First-principles data

Formula, Space group, System, Theory, Computed smallest valence-to-conduction band gap at the same k-point [eV], experiment
Se1 Zn1 (110) surface, -, 8.1 Å film, PBE, 1.841, Se1 Zn1 (F-43m): band gap 2.7 eV (p-type)
Al1 As1 In2 Sb2 (100) surface, Imm2, 4.4 Å film, HSE06, 1.916, -